First-principles data

α-cristobalite SiO2(101) with 2.4 OSiMe3 and 2.4 OH per nm², band of the Si-O stretch of OH bonded to Si (mixed with the motion of the slab's own bonds; 2 modes per cell) at the reacting site before the step O-H* + HfCl4 → O-HfCl3* + HCl, 1.6 nm² cell by DFT (PBEsol) (remark: not checked against measurements; one of several forms of this termination) → IR intensity per cell from the dynamic dipole normal to the surface 30 km/mol